Relaxed structures from a DFT study of these cases:
- an O vacancy with added H near the interface of HfO2 on Ge(001)
- an O vacancy near the interface of HfO2 on Ge(001)

They can include metastable forms and reference structures, such as a clean host or a free molecule. Learned potentials proposed many of the starting structures, and made any amorphous part.

A periodic cell (Ge88H5Hf37O85, net moment 1 μB), relaxed in HSE06:
215
Lattice="11.3521 0 0 0 11.3521 0 -0.0988 -0.4446 27.7928" pbc="T T T"
Ge 0.264 2.413 0.513
Ge 5.774 7.94 0.545
Ge 11.039 8.721 0.479
Ge 2.584 0.049 0.628
Ge 5.022 3.215 0.641
Ge 3.208 4.987 0.634
Ge 8.054 5.516 0.582
Ge 8.743 11.223 0.728
Ge 9.753 6.989 1.706
Ge 7.015 9.75 1.742
Ge 4.141 1.357 1.94
Ge 1.39 4.06 1.946
Ge 4.124 6.846 1.962
Ge 1.25 9.86 1.981
Ge 10.025 1.346 2.108
Ge 6.842 4.045 2.051
Ge 11.221 5.563 3.164
Ge 5.6 11.195 3.199
Ge 2.708 8.368 3.279
Ge 8.416 8.374 3.263
Ge 2.713 2.646 3.444
Ge 8.419 2.704 3.364
Ge 5.557 5.546 3.476
Ge 11.307 11.205 3.532
Ge 7.006 1.212 4.7
Ge 9.851 4.181 4.708
Ge 1.288 6.923 4.668
Ge 4.18 9.797 4.673
Ge 4.135 4.082 4.818
Ge 7.024 6.996 4.761
Ge 9.804 9.747 4.772
Ge 1.364 1.274 4.896
Ge 5.606 2.646 6.142
Ge 2.697 5.529 6.139
Ge 11.254 8.32 6.131
Ge 5.584 8.397 6.136
Ge 11.253 2.74 6.168
Ge 8.446 5.579 6.156
Ge 2.812 11.185 6.193
Ge 8.4 11.188 6.154
Ge 9.829 1.281 7.535
Ge 7.022 4.111 7.519
Ge 4.142 6.953 7.516
Ge 1.338 9.747 7.521
Ge 4.219 1.256 7.613
Ge 1.324 4.133 7.604
Ge 9.868 6.945 7.616
Ge 7.009 9.781 7.58
Ge 8.458 2.734 8.941
Ge 5.57 5.524 8.91
Ge 2.729 8.341 8.946
Ge 11.263 11.178 8.904
Ge 2.785 2.714 8.983
Ge 11.264 5.517 9.04
Ge 8.462 8.404 9.001
Ge 5.612 11.163 9.012
Ge 1.326 1.241 10.289
Ge 7.07 1.283 10.307
Ge 7.003 6.941 10.304
Ge 4.187 4.161 10.42
Ge 1.328 6.973 10.415
Ge 4.161 9.707 10.368
Ge 9.91 9.811 10.447
Ge 9.858 4.086 10.453
Ge 5.677 2.676 11.705
Ge 2.711 11.157 11.679
Ge 8.535 -0.007 11.782
Ge -0.029 2.594 11.79
Ge 2.742 5.606 11.846
Ge 8.41 5.596 11.762
Ge 5.585 8.279 11.768
Ge -0.04 8.371 11.91
Ge 4.13 1.272 12.972
Ge 7.017 9.883 12.96
Ge 7.13 4.039 13.137
Ge 1.303 4.122 13.166
Ge 4.249 6.885 13.347
Ge 9.841 6.936 13.285
Ge 1.42 9.839 13.298
Ge 9.966 1.261 13.392
Ge 5.492 -0.182 14.313
Ge 2.924 2.784 14.405
Ge 8.124 8.316 14.398
Ge 9.026 3.24 14.515
Ge 5.378 5.017 14.473
Ge 10.779 5.013 14.456
Ge 3.171 8.708 14.621
O 6.754 7.222 14.651
Ge 0.238 0.026 14.852
O 4.359 3.618 15.072
O 4.388 10.006 15.172
H 6.261 0.57 15.41
H 2.267 2.021 15.572
H 11.243 5.255 15.885
O 5.993 5.227 16.127
O 8.121 8.819 16.129
O 8.618 3.036 16.221
O 3.201 5.595 16.276
O 2.646 8.431 16.258
O 11.026 10.637 16.325
O 8.593 5.96 16.708
Hf 6.752 7.125 16.708
O 0.21 7.698 16.957
O 5.122 8.056 17.206
O 2.299 10.725 17.309
O 4.476 0.729 17.443
Hf 2.039 6.733 17.415
Hf 4.281 9.839 17.431
O 5.891 3.029 17.469
Hf 7.626 4.235 17.508
Hf 4.309 4.485 17.525
O 8.425 0.484 17.688
O 6.275 10.427 17.685
O 2.622 3.197 17.836
Hf 0.64 9.524 17.813
O 0.49 5.495 17.986
Hf 8.262 9.799 17.967
Hf 2.645 1.167 18.138
Hf 6.423 1.17 18.052
Hf 10.03 6.811 18.129
O 6.037 5.598 18.421
O 10.052 8.948 18.423
O 7.772 7.775 18.481
O 0.576 1.546 18.622
Hf 9.786 1.607 18.777
O 3.235 5.72 18.778
O 2.046 8.234 18.837
O 10.426 3.581 18.933
O 8.005 2.711 18.984
O 8.507 5.302 19.029
Hf 1.036 3.856 19.085
O 4.147 9.889 19.492
O 1.138 10.37 19.684
O 10.151 -0.105 19.76
O 5.837 0.919 19.92
Hf 6.948 6.55 19.916
O 3.012 1.086 20.035
O 4.375 3.697 19.951
O 7.664 10.205 19.951
O 10.398 6.72 20.065
Hf 9.139 4.069 20.545
O 6.031 8.212 20.575
O 1.465 5.131 20.659
Hf 2.492 9.131 20.661
Hf 5.738 10.283 20.73
Hf 0.685 0.71 20.752
Hf 3.488 5.403 20.766
O 9.958 2.03 20.88
O 1.161 2.707 20.86
Hf 4.553 2.083 21.061
O 3.36 7.343 21.308
Hf 9.138 10.371 21.282
O 7.965 5.595 21.37
O 5.447 5.828 21.461
O 10.542 4.622 21.851
Hf 10.823 6.805 21.979
O 0.832 8.41 21.983
O 9.373 8.523 22.012
O 4.126 9.604 22.025
O 8.064 3.212 22.138
O 1.9 10.905 22.058
O 10.777 -0.166 22.292
O 5.375 0.375 22.345
Hf 5.104 7.772 22.378
O 8.174 0.317 22.472
Hf 1.042 3.988 22.467
O 3.071 4.449 22.539
O 3.252 1.822 22.581
O 5.375 3.221 22.679
O 6.749 9.37 22.722
Hf 6.766 4.663 22.752
Hf 9.486 1.927 22.89
O 0.177 2.192 23.332
Hf 3.54 -0.061 23.354
O 0.83 5.909 23.373
O 6.698 6.825 23.414
Hf 0.587 9.851 23.394
O 9.495 6.481 23.541
Hf 8.29 8.182 23.794
Hf 6.67 -0.181 23.95
Hf 3.773 3.295 24.042
O 4.546 7.573 24.327
O 2.398 9.811 24.27
O 10.322 9.05 24.44
O 9.367 3.393 24.507
O 1.747 3.732 24.586
O 9.378 0.92 24.712
O 7.207 4.736 24.705
O 4.907 10.508 24.702
O 2.926 1.427 24.952
O 6.828 1.58 24.997
O 4.665 4.825 24.982
O 7.963 9.913 24.965
O 0.306 -0.145 25.069
Hf 0.959 1.789 25.165
Hf 9.189 5.386 25.183
Hf 5.943 6.343 25.338
Hf 1.395 5.748 25.36
O 8.021 7.064 25.582
Hf 3.567 8.858 25.614
Hf 9.781 10.556 25.647
O 2.119 7.527 25.772
Hf 8.41 2.269 25.891
O 10.945 5.687 26.056
O 10.948 2.338 26.672
O 5.127 7.83 26.71
O 2.406 4.885 26.902
H 5.412 2.361 27.034
O 8.514 4.12 26.988
H 0.264 7.895 26.966
O 8.545 0.472 27.08
O 3.263 9.98 27.24
O 1.412 0.837 27.634
O 9.854 9.667 27.626
O 6.592 6.048 27.654

A periodic cell (Ge88H5Hf37O85, net moment 1 μB), relaxed in HSE06:
215
Lattice="11.3521 0 0 0 11.3521 0 -0.0988 -0.4446 27.7928" pbc="T T T"
Ge 0.269 2.415 0.513
Ge 5.777 7.941 0.544
Ge 11.042 8.724 0.484
Ge 2.589 0.05 0.629
Ge 5.027 3.218 0.648
Ge 3.212 4.991 0.636
Ge 8.057 5.517 0.583
Ge 8.747 11.226 0.73
Ge 9.755 6.991 1.71
Ge 7.019 9.752 1.744
Ge 4.145 1.359 1.944
Ge 1.393 4.063 1.948
Ge 4.128 6.85 1.965
Ge 1.254 9.864 1.985
Ge 10.031 1.349 2.109
Ge 6.847 4.05 2.057
Ge 11.225 5.566 3.168
Ge 5.605 11.197 3.204
Ge 2.713 8.372 3.283
Ge 8.419 8.377 3.267
Ge 2.717 2.65 3.447
Ge 8.425 2.707 3.368
Ge 5.562 5.552 3.481
Ge 11.313 11.211 3.537
Ge 7.011 1.215 4.705
Ge 9.856 4.185 4.714
Ge 1.294 6.927 4.672
Ge 4.185 9.801 4.679
Ge 4.141 4.087 4.821
Ge 7.028 7.002 4.769
Ge 9.809 9.752 4.776
Ge 1.369 1.281 4.904
Ge 5.612 2.65 6.147
Ge 2.703 5.534 6.143
Ge 11.26 8.325 6.135
Ge 5.588 8.403 6.146
Ge 11.257 2.747 6.179
Ge 8.451 5.583 6.163
Ge 2.819 11.191 6.201
Ge 8.406 11.193 6.159
Ge 9.832 1.286 7.544
Ge 7.026 4.114 7.527
Ge 4.146 6.957 7.524
Ge 1.342 9.754 7.525
Ge 4.228 1.262 7.622
Ge 1.332 4.141 7.612
Ge 9.875 6.95 7.621
Ge 7.014 9.79 7.588
Ge 5.572 5.524 8.919
Ge 11.269 11.184 8.911
Ge 2.792 2.72 8.991
Ge 8.461 2.739 8.954
Ge 11.274 5.528 9.049
Ge 2.735 8.35 8.953
Ge 8.467 8.409 9.003
Ge 5.624 11.174 9.026
Ge 1.335 1.245 10.297
Ge 7.075 1.293 10.336
Ge 7.01 6.943 10.305
Ge 4.193 4.159 10.434
Ge 1.333 6.984 10.428
Ge 4.168 9.719 10.374
Ge 9.914 9.815 10.45
Ge 9.873 4.09 10.457
Ge 2.719 -0.186 11.693
Ge 5.67 2.679 11.741
Ge 8.541 -0.01 11.796
Ge -0.02 2.594 11.803
Ge 8.425 5.603 11.756
Ge 5.593 8.286 11.764
Ge 2.748 5.606 11.854
Ge -0.038 8.38 11.92
Ge 4.104 1.285 13.022
Ge 7.018 9.884 12.968
Ge 7.144 4.056 13.135
Ge 1.304 4.126 13.186
Ge 4.25 6.901 13.338
Ge 9.842 6.943 13.288
Ge 1.413 9.846 13.296
Ge 9.96 1.258 13.392
Ge 5.491 -0.183 14.32
Ge 8.125 8.316 14.404
Ge 2.908 2.797 14.518
Ge 9.027 3.243 14.516
Ge 10.774 5.02 14.456
Ge 5.414 5.067 14.465
Ge 3.164 8.712 14.614
O 6.758 7.219 14.66
Ge 0.205 0.001 14.829
O 4.418 3.633 14.985
H 1.221 1.142 15.187
O 4.39 9.995 15.174
H 6.272 0.554 15.419
H 11.238 5.261 15.884
O 5.999 5.236 16.137
O 8.12 8.816 16.135
O 8.621 3.035 16.222
O 2.64 8.414 16.246
O 3.201 5.566 16.271
O 11.019 10.612 16.32
O 8.596 5.957 16.712
Hf 6.756 7.128 16.719
O 0.208 7.681 16.95
O 5.112 8.039 17.212
O 2.303 10.706 17.301
O 4.474 0.719 17.433
Hf 2.04 6.721 17.405
Hf 4.282 9.826 17.429
O 5.89 3.022 17.46
Hf 7.626 4.232 17.508
Hf 4.317 4.48 17.53
O 8.421 0.481 17.684
O 6.275 10.415 17.688
O 2.619 3.175 17.794
Hf 0.634 9.514 17.792
Hf 6.418 1.161 18.043
O 0.494 5.483 17.983
Hf 8.272 9.796 17.972
Hf 2.639 1.149 18.125
Hf 10.034 6.799 18.131
O 6.037 5.589 18.433
O 10.054 8.932 18.426
O 7.77 7.774 18.488
O 0.572 1.54 18.614
Hf 9.781 1.604 18.774
O 3.231 5.709 18.772
O 2.047 8.222 18.828
O 10.428 3.577 18.934
O 8.004 2.709 18.982
O 8.507 5.297 19.031
Hf 1.04 3.839 19.073
O 4.143 9.883 19.489
O 1.135 10.363 19.671
O 10.143 -0.112 19.753
O 5.834 0.913 19.912
O 4.363 3.688 19.934
Hf 6.95 6.544 19.921
O 3.009 1.081 20.022
O 7.662 10.201 19.952
O 10.4 6.703 20.068
Hf 9.142 4.066 20.546
O 1.466 5.115 20.65
O 6.028 8.206 20.576
Hf 2.487 9.123 20.649
Hf 0.683 0.699 20.743
Hf 5.735 10.277 20.726
Hf 3.486 5.397 20.762
O 9.955 2.024 20.877
O 1.158 2.696 20.854
Hf 4.549 2.077 21.051
O 3.357 7.336 21.303
Hf 9.136 10.367 21.283
O 7.966 5.589 21.374
O 5.445 5.82 21.459
O 10.543 4.614 21.857
Hf 10.823 6.798 21.982
O 0.829 8.405 21.98
O 9.371 8.517 22.011
O 4.123 9.596 22.021
O 1.898 10.898 22.049
O 8.065 3.208 22.138
O 10.777 -0.17 22.287
O 5.373 0.368 22.338
Hf 5.1 7.766 22.376
O 8.174 0.314 22.473
Hf 1.044 3.979 22.462
O 3.072 4.44 22.532
O 3.25 1.815 22.573
O 5.375 3.213 22.667
O 6.749 9.366 22.721
Hf 6.765 4.657 22.752
Hf 9.487 1.924 22.889
Hf 3.539 -0.068 23.346
O 0.177 2.188 23.332
O 0.836 5.903 23.368
O 6.696 6.82 23.412
Hf 0.587 9.847 23.39
O 9.496 6.478 23.542
Hf 8.289 8.179 23.793
Hf 6.669 -0.186 23.947
Hf 3.775 3.287 24.035
O 4.546 7.571 24.326
O 2.397 9.808 24.266
O 10.321 9.048 24.438
O 9.367 3.39 24.508
O 1.752 3.727 24.583
O 9.377 0.918 24.713
O 7.209 4.731 24.706
O 4.905 10.504 24.697
O 2.929 1.421 24.945
O 6.825 1.577 24.993
O 4.669 4.82 24.968
O 7.963 9.91 24.965
O 0.306 -0.148 25.067
Hf 0.963 1.785 25.164
Hf 9.191 5.382 25.184
Hf 5.943 6.34 25.337
Hf 1.401 5.744 25.356
O 8.02 7.06 25.581
Hf 3.567 8.857 25.613
Hf 9.781 10.555 25.646
O 2.12 7.525 25.768
Hf 8.405 2.268 25.888
O 10.95 5.683 26.052
O 10.956 2.339 26.671
O 5.127 7.827 26.709
O 2.417 4.886 26.899
H 5.419 2.366 27.041
O 8.516 4.118 26.989
H 0.265 7.894 26.972
O 8.546 0.472 27.081
O 3.265 9.98 27.24
O 1.419 0.839 27.634
O 9.857 9.669 27.627
O 6.595 6.048 27.655

A periodic cell (Ge88H5Hf37O85, charge -1), relaxed in HSE06:
215
Lattice="11.3521 0 0 0 11.3521 0 -0.0988 -0.4446 27.7928" pbc="T T T"
Ge 0.302 2.414 0.495
Ge 5.813 7.929 0.528
Ge 11.057 8.729 0.476
Ge 2.614 0.041 0.617
Ge 8.093 5.501 0.554
Ge 5.055 3.206 0.656
Ge 3.246 4.973 0.655
Ge 8.766 11.238 0.703
Ge 9.775 6.987 1.7
Ge 7.043 9.754 1.731
Ge 4.163 1.349 1.947
Ge 1.414 4.055 1.953
Ge 6.878 4.051 2.049
Ge 4.157 6.85 1.959
Ge 1.273 9.863 1.979
Ge 10.05 1.355 2.091
Ge 11.243 5.565 3.168
Ge 5.625 11.191 3.205
Ge 2.734 8.37 3.28
Ge 8.439 8.377 3.262
Ge 8.447 2.707 3.367
Ge 2.733 2.64 3.455
Ge 5.586 5.55 3.479
Ge 11.325 11.212 3.527
Ge 7.029 1.217 4.707
Ge 9.871 4.187 4.718
Ge 1.311 6.927 4.675
Ge 4.199 9.801 4.682
Ge 4.155 4.088 4.824
Ge 7.043 7.007 4.77
Ge 9.825 9.754 4.778
Ge 1.375 1.276 4.909
Ge 11.276 8.328 6.143
Ge 5.625 2.652 6.155
Ge 11.269 2.749 6.187
Ge 2.715 5.535 6.156
Ge 8.465 5.589 6.167
Ge 5.599 8.403 6.153
Ge 2.826 11.187 6.207
Ge 8.421 11.197 6.168
Ge 7.036 4.126 7.535
Ge 4.153 6.965 7.539
Ge 1.357 9.751 7.548
Ge 4.228 1.266 7.628
Ge 9.842 1.296 7.562
Ge 1.336 4.143 7.63
Ge 9.886 6.955 7.631
Ge 7.022 9.795 7.596
Ge 5.576 5.53 8.933
Ge 11.286 11.194 8.925
Ge 2.796 2.721 9.008
Ge 8.466 2.755 8.971
Ge 2.744 8.347 8.99
Ge 8.478 8.418 9.015
Ge 5.62 11.175 9.032
Ge 11.275 5.533 9.073
Ge 1.342 1.252 10.329
Ge 7.059 1.31 10.332
Ge 7.009 6.959 10.319
Ge 4.172 9.732 10.412
Ge 9.87 4.103 10.498
Ge 4.193 4.17 10.452
Ge 1.342 6.973 10.469
Ge 9.92 9.832 10.461
Ge 2.746 -0.157 11.74
Ge 8.553 0.04 11.78
Ge -0.009 2.617 11.832
Ge 5.648 2.67 11.757
Ge 8.399 5.62 11.794
Ge 5.607 8.297 11.802
Ge 2.728 5.565 11.905
Ge -0.018 8.41 11.936
Ge 7.034 9.941 12.965
Ge 4.043 1.387 13.105
Ge 7.112 4.047 13.167
Ge 1.404 4.004 13.288
Ge 9.851 6.967 13.293
Ge 1.364 9.939 13.346
Ge 10.009 1.221 13.411
Ge 4.243 6.894 13.361
Ge 5.479 -0.132 14.305
Ge 10.815 5.007 14.39
Ge 8.182 8.422 14.432
Ge 9.051 3.236 14.483
Ge 5.34 5.002 14.524
Ge 3.154 8.754 14.591
O 6.765 7.388 14.691
Ge 2.82 2.62 14.896
Ge 0.462 0.316 14.964
O 4.341 3.671 15.245
O 4.403 10.018 15.178
H 6.287 0.544 15.441
H 11.174 5.281 15.844
H 10.222 9.964 15.938
O 8.658 3.1 16.223
O 6.03 5.298 16.157
O 8.26 8.936 16.178
O 3.222 5.696 16.317
O 2.709 8.459 16.263
O 10.889 10.556 16.308
O 8.567 6.021 16.685
Hf 6.764 7.222 16.7
O 0.199 7.792 16.94
O 5.098 8.051 17.268
O 4.397 0.687 17.389
Hf 1.998 6.813 17.389
Hf 4.225 9.816 17.405
O 2.171 10.695 17.358
O 5.866 3.045 17.479
Hf 7.594 4.258 17.452
Hf 4.282 4.51 17.512
O 8.293 0.563 17.576
O 6.233 10.388 17.801
O 2.544 3.253 17.856
O 0.417 5.589 17.937
Hf 6.326 1.145 17.977
Hf 2.541 1.214 18
Hf 0.576 9.534 17.989
Hf 9.978 6.79 18.102
Hf 8.295 9.899 18.129
O 5.918 5.594 18.487
O 7.732 7.808 18.49
O 10.019 8.824 18.517
O 0.518 1.335 18.639
Hf 9.757 1.616 18.706
O 2.988 5.606 18.824
O 1.981 8.24 18.876
O 8.066 2.781 19.002
O 10.537 3.579 18.951
O 8.463 5.316 18.961
Hf 1.112 4.109 19.124
O 9.799 -0.269 19.426
O 4.047 9.889 19.484
O 0.981 10.312 19.849
O 5.778 0.934 19.872
O 2.926 1.09 19.939
Hf 6.909 6.557 19.889
O 4.319 3.712 19.957
O 10.319 6.51 20.078
O 7.579 10.149 20.05
Hf 9.177 4.112 20.466
O 5.968 8.2 20.554
Hf 2.48 9.131 20.711
Hf 5.66 10.276 20.666
Hf 0.842 0.83 20.76
O 10.063 1.872 20.803
O 1.254 2.842 20.801
O 1.379 5.334 20.813
Hf 3.479 5.43 20.811
Hf 4.512 2.083 21.016
Hf 9.184 10.367 21.23
O 7.943 5.566 21.318
O 3.376 7.358 21.32
O 5.431 5.815 21.487
O 10.529 4.496 21.918
Hf 10.903 6.719 21.943
O 0.856 8.359 22.007
O 9.401 8.523 21.966
O 4.142 9.593 22.035
O 8.113 3.178 22.058
O 1.96 10.898 22.064
O 10.841 -0.196 22.187
O 5.382 0.361 22.314
Hf 5.146 7.769 22.395
O 8.228 0.294 22.456
O 3.232 1.805 22.546
Hf 1.053 3.982 22.513
O 3.087 4.447 22.546
O 5.385 3.187 22.635
Hf 6.798 4.619 22.712
Hf 9.539 1.918 22.822
O 6.752 9.309 22.756
O 0.257 2.122 23.269
Hf 3.572 -0.076 23.367
O 0.831 5.861 23.436
O 6.736 6.787 23.398
Hf 0.602 9.843 23.368
O 9.543 6.469 23.49
Hf 8.333 8.172 23.753
Hf 6.7 -0.21 23.902
Hf 3.809 3.273 24.025
O 4.568 7.528 24.331
O 2.423 9.776 24.255
O 10.343 9.048 24.414
O 9.434 3.381 24.461
O 1.774 3.697 24.596
O 9.439 0.925 24.669
O 7.26 4.693 24.666
O 4.941 10.487 24.693
O 2.974 1.406 24.936
O 6.867 1.559 24.94
O 8 9.908 24.941
O 0.342 -0.168 25.042
O 4.719 4.779 24.967
Hf 9.239 5.371 25.136
Hf 0.997 1.757 25.152
Hf 5.993 6.314 25.32
Hf 1.418 5.72 25.406
O 8.065 7.037 25.544
Hf 3.594 8.832 25.61
Hf 9.802 10.558 25.624
Hf 8.44 2.268 25.833
O 2.153 7.496 25.794
O 10.959 5.673 26.082
O 10.999 2.332 26.645
O 5.172 7.815 26.689
O 2.45 4.843 26.909
O 8.577 0.481 27.043
H 5.431 2.361 27.041
O 8.544 4.102 26.954
H 0.281 7.903 26.963
O 3.287 9.968 27.225
O 1.448 0.832 27.608
O 6.63 6.036 27.626
O 9.878 9.677 27.605

A periodic cell (Ge88H5Hf37O85, charge -1), relaxed in HSE06:
215
Lattice="11.3521 0 0 0 11.3521 0 -0.0988 -0.4446 27.7928" pbc="T T T"
Ge 0.348 2.39 0.521
Ge 8.16 5.488 0.53
Ge 5.865 7.907 0.503
Ge 11.119 8.711 0.5
Ge 2.642 -0.002 0.641
Ge 5.097 3.185 0.641
Ge 3.282 4.957 0.637
Ge 8.817 11.23 0.679
Ge 9.829 6.966 1.703
Ge 7.092 9.738 1.717
Ge 4.208 1.325 1.938
Ge 4.208 6.829 1.947
Ge 1.465 4.04 1.957
Ge 6.929 4.038 2.027
Ge 1.315 9.837 2.023
Ge 10.085 1.335 2.1
Ge 11.292 5.544 3.177
Ge 5.673 11.171 3.202
Ge 2.786 8.337 3.296
Ge 8.486 8.359 3.26
Ge 8.483 2.687 3.368
Ge 2.786 2.62 3.454
Ge 5.635 5.528 3.471
Ge 0.007 11.2 3.547
Ge 7.072 1.193 4.716
Ge 9.916 4.161 4.722
Ge 1.36 6.898 4.692
Ge 4.248 9.781 4.689
Ge 4.205 4.068 4.829
Ge 7.089 6.986 4.772
Ge 9.863 9.733 4.793
Ge 1.422 1.262 4.915
Ge 5.67 2.63 6.163
Ge 11.317 2.729 6.199
Ge 2.764 5.509 6.175
Ge 8.512 5.563 6.173
Ge 11.324 8.307 6.154
Ge 5.648 8.386 6.161
Ge 2.869 11.167 6.216
Ge 8.455 11.169 6.191
Ge 7.083 4.099 7.548
Ge 4.277 1.242 7.638
Ge 9.89 1.268 7.569
Ge 9.93 6.933 7.639
Ge 4.204 6.952 7.553
Ge 1.407 9.726 7.564
Ge 7.054 9.768 7.633
Ge 1.384 4.117 7.653
Ge 5.631 5.519 8.942
Ge -0.031 11.158 8.937
Ge 2.856 2.695 9.027
Ge 8.508 2.716 8.983
Ge 2.805 8.335 9.018
Ge 8.517 8.378 9.04
Ge -0.03 5.522 9.085
Ge 5.644 11.152 9.072
Ge 1.401 1.206 10.32
Ge 7.11 1.269 10.364
Ge 7.047 6.928 10.37
Ge 9.903 4.087 10.49
Ge 4.256 4.168 10.462
Ge 1.394 6.962 10.485
Ge 4.204 9.719 10.49
Ge 9.952 9.793 10.48
Ge 8.572 -0.033 11.825
Ge 0.043 2.597 11.766
Ge 5.72 2.676 11.764
Ge 8.441 5.573 11.843
Ge 2.725 11.154 11.82
Ge 2.798 5.569 11.921
Ge 5.676 8.29 11.872
Ge 0.039 8.401 11.954
Ge 4.118 1.374 13.059
Ge 7.111 9.873 13.123
Ge 1.467 3.958 13.217
Ge 10.121 1.17 13.333
Ge 7.155 4.014 13.263
Ge 9.928 6.929 13.291
Ge 4.28 6.916 13.42
Ge 1.302 9.932 13.476
Ge 5.488 -0.133 14.323
Ge 10.906 4.959 14.345
Ge 9.202 3.144 14.428
Ge 5.376 5.023 14.586
Ge 8.294 8.304 14.565
Ge 3.148 8.777 14.65
Ge 2.881 2.596 14.811
O 6.924 7.208 14.776
Ge 0.454 0.43 15.089
O 4.27 10.157 15.166
O 4.261 3.797 15.29
H 6.231 0.55 15.491
H 11.238 5.195 15.811
O 9.044 2.834 16.252
O 6.067 5.232 16.264
O 2.729 8.537 16.349
O 8.382 8.666 16.371
O 3.201 5.879 16.536
O 10.806 -0.073 16.571
O 8.635 5.851 16.801
Hf 6.714 7.146 16.803
H 1.958 3.636 16.878
O 0.03 8.187 17.011
O 5.284 8.383 16.956
O 8.022 0.363 17.194
Hf 7.715 4.067 17.259
O 4.354 0.697 17.41
Hf 4.129 9.932 17.439
O 5.88 3.09 17.474
Hf 1.843 7.026 17.485
O 2.092 10.745 17.521
O 2.462 3.33 17.64
Hf 4.259 4.628 17.618
O 0.243 5.758 17.679
Hf 9.834 1.549 17.936
Hf 9.913 7.056 17.945
Hf 6.325 1.181 18.001
Hf 2.458 1.275 18.061
Hf 8.157 9.905 18.14
Hf 0.23 9.986 18.106
O 6.115 10.389 18.298
O 5.428 6.031 18.54
O 7.754 7.624 18.564
O 0.502 1.315 18.659
O 8.085 2.36 18.747
O 10.318 3.52 18.793
O 9.733 -0.194 18.915
O 9.896 8.88 18.94
O 7.797 4.838 19.034
O 2.513 5.603 18.959
O 1.741 8.4 18.976
Hf 0.457 4.746 19.465
O 3.928 9.886 19.481
O 4.248 3.795 19.825
O 10.387 6.335 19.814
O 5.756 1.057 19.899
Hf 6.757 6.444 19.949
O 2.861 1.171 19.968
O 7.738 10.221 20.148
O 0.55 10.438 20.095
Hf 8.915 3.723 20.372
Hf 5.707 10.297 20.52
O 6.023 8.227 20.561
O 1.243 3.157 20.671
Hf 2.393 9.186 20.737
Hf 3.34 5.482 20.811
Hf 0.831 1.094 20.902
O 10.113 1.727 20.858
Hf 9.604 10.271 20.892
Hf 4.48 2.172 20.977
O 1.237 5.716 21.134
O 7.912 5.396 21.303
O 3.359 7.428 21.257
O 10.486 4.482 21.493
O 5.334 5.807 21.487
O 9.442 8.476 21.828
Hf 10.814 6.751 21.853
O 0.816 8.338 22.021
O 4.173 9.64 21.971
O 8.039 2.987 22.081
O 1.944 10.918 22.066
O 5.413 0.388 22.27
O 10.816 -0.237 22.352
O 8.342 0.05 22.419
Hf 5.13 7.811 22.38
O 3.205 1.818 22.49
Hf 0.905 4.057 22.548
O 2.945 4.468 22.533
O 5.3 3.222 22.589
Hf 6.775 4.584 22.743
Hf 9.471 1.655 22.784
O 6.708 9.229 22.847
O 0.337 2.057 23.032
Hf 3.615 -0.08 23.314
O 6.72 6.733 23.339
O 9.447 6.446 23.355
Hf 0.643 9.806 23.409
O 0.506 5.798 23.561
Hf 8.345 8.208 23.675
Hf 6.75 -0.238 23.797
Hf 3.691 3.281 23.988
O 2.526 9.706 24.169
O 4.585 7.522 24.318
O 9.651 3.432 24.421
O 10.359 8.974 24.388
O 1.653 3.696 24.591
O 9.875 0.976 24.747
O 7.302 1.535 24.711
O 7.35 4.676 24.664
O 4.97 10.564 24.688
O 2.849 1.418 24.858
O 4.772 4.741 24.857
O 8.077 9.948 24.908
Hf 0.84 1.687 25.031
O 0.489 -0.337 25.144
Hf 9.301 5.413 25.058
Hf 6.032 6.306 25.272
Hf 1.337 5.71 25.464
O 8.076 7.073 25.458
Hf 3.61 8.814 25.595
Hf 9.869 10.485 25.629
O 2.147 7.476 25.738
Hf 8.719 2.302 25.821
O 10.908 5.744 26.207
O 11.022 2.326 26.676
O 5.197 7.778 26.669
O 8.618 4.102 26.932
O 2.478 4.844 26.892
O 8.668 0.457 27.008
H 5.47 2.345 27.023
H 0.393 7.924 27.003
O 3.286 9.926 27.225
O 6.706 6.032 27.599
O 9.925 9.636 27.61
O 1.45 0.772 27.676
